| Formula | Symmetry | System | Theory | Remark | Result |
|---|---|---|---|---|---|
| Cr4ZnSiC2 | P-6m2 | +0.8% biaxial strain in the (0001) plane | DFT-PBEsol | - | lattice constant a 2.845 Å; unit-cell edge length c 12.11 Å; mass per unit volume 6.368 g/cm³; mean nearest-neighbor separation 2.099 Å; shortest C–neighbor distance in the first coordination shell 1.925 Å; longest center-to-vertex distance in the C coordination polyhedron 1.978 Å |
| BaPbSn2S4 | C2/m | +1.5% biaxial strain in the (010) plane | DFT (r2SCAN) | - | theoretical band gap Eg 1.11 eV |
| Zn3SSeTe | P3m1 | (0001) plane strained biaxially by -0.75% | HSE06@PBE | - | theoretical direct gap Eg,dir 1.078 eV |
| AlBN2 | Pmc21 | ε_[100] = +1%, uniaxial | GW (G₀W₀@PBE) | - | theoretical band gap Eg 5.62 eV |
| MgGeO2 | P4mm | external pressure of 1.5 GPa | GLLB-SC | - | hole conductivity effective mass (directional harmonic mean) 1.407 m_0 |
| PbF2 | Fm-3m | under biaxial strain of +2.4% in the (001) plane, other dimensions fixed | DFT-PBE | - | electron effective mass m* 0.71 m_0 |
| ordered PtNiSi0.5Ge1.5 | Pm | - | DFT-PBEsol | - | N(E) within ~0.2 eV of EF 0.301 states/eV per atom |
| ordered Cd0.2Hg0.2Zn0.6Te | Cm | - | Stillinger-Weber (force field) | - | GH 18.77 GPa; Young's modulus (Voigt–Reuss–Hill average) 49.85 GPa; Poisson's ratio (Voigt–Reuss–Hill average) 0.328; polycrystalline longitudinal sound velocity 3.424 km s⁻¹; polycrystalline transverse sound velocity 1.732 km s⁻¹; elastic-constant Debye temperature TD 185.1 K |
| Zn6SeTe5 | P3m1 | - | DFT-PBE | - | electron effective mass m* 0.12 m_0 |
| Al3B5C | Amm2 | under biaxial strain of +3% in the (001) plane, other dimensions fixed | PET-OMAD-S (machine-learned potential) | - | strain-induced change in total energy 20.47 meV atom⁻¹; average in-plane stress (σxx + σyy)/2 (tensile > 0) 12.03 GPa |
| ordered Sn0.5Si0.5O2 | F-43m | - | DFT-PBEsol | - | lattice constant a 8.141 Å; mass per unit volume 2.595 g/cm³; mean nearest-neighbor separation 1.670 Å; shortest O–neighbor distance in the first coordination shell 1.624 Å; longest center-to-vertex distance in the O coordination polyhedron 1.624 Å |
| Zr2AgScO6 | I-42m | - | DFT-PBE | doubtful: it includes the strain energy of another functional's geometry | formation enthalpy -2.80 eV atom⁻¹ |
| CuAgMg | Imma | ε_[010] = +2%, uniaxial | DFT-PBEsol | - | N(E) within ~0.2 eV of EF 0.380 states/eV per atom; strain-induced change in total energy 1.402 meV atom⁻¹; longitudinal stress in uniaxial tension (+) or compression (−) 1.487 GPa |
| GaTaAs | C2 | - | DFT-PBEsol | - | volume per atom 16.0 Å³ per atom |
| AlInGaScO6 | Cm | ε_[010] = -0.8%, uniaxial | PET-MAD-S 1.6 (machine-learned potential) | - | volume per atom 11.7 Å³ per atom |
| Cu2FeWSb2 | P4mm | ε_[110] = +4.5%, uniaxial | DFT-PBEsol | - | lattice constant a 3.700 Å; unit-cell edge length c 7.122 Å; mass per unit volume 10.40 g/cm³; mean nearest-neighbor separation 2.559 Å; shortest Cu–neighbor distance in the first coordination shell 2.491 Å; longest center-to-vertex distance in the Cu coordination polyhedron 2.670 Å |
| Sc3InO6 | Cm | - | SevenNet-l3i5 (machine-learned potential) | - | lowest ω_opt(Γ) (< 0 if imaginary) 65.02 cm⁻¹ |
| Ag4ScKO4 | I-4m2 | external pressure of 5 GPa | DFT-PBEsol | - | volume per atom 14.2 Å³ per atom |
| K6Cl5I | Cmmm | - | PET-OMAD-S (machine-learned potential) | - | compression modulus 17 GPa |
| ordered Sn0.5Ge0.5Se0.5S1.5 | P1 | ε_[001] = -1%, uniaxial | DFT (r2SCAN) | - | theoretical band gap Eg 2.21 eV |
| MnRbCsF4 | Pna21 | - | DFT (r2SCAN) | - | maximum spin magnetic moment on a single atom 4.550 Bohr magnetons |
| In2BAlN4 | Pm | - | PET-OMat-S (machine-learned potential) | - | formation enthalpy -0.20 eV atom⁻¹ |
| Al4GaInSb6 | P3m1 | - | GLLB-SC | - | electron effective mass m* 0.08 m_0 |
| Al3Co | Pm-3m | ε_[111] = +1.5%, uniaxial | DFT (r2SCAN) | - | theoretical band gap Eg 0.00 eV |